| compound | symmetry | functional | result |
|---|---|---|---|
| Sr<sub>4</sub>YMg<sub>5</sub> | P4/mmm | DFT (r2SCAN) | closest Y–Mg contact distance 3.34 Å; closest Sr–Mg contact distance 3.61 Å |
| Hf<sub>2</sub>PdAg<sub>3</sub> | P4mm | DFT (r2SCAN) | closest Hf–Pd contact distance 2.80 Å; closest Hf–Ag contact distance 2.81 Å; distance between nearest silver atoms 2.85 Å |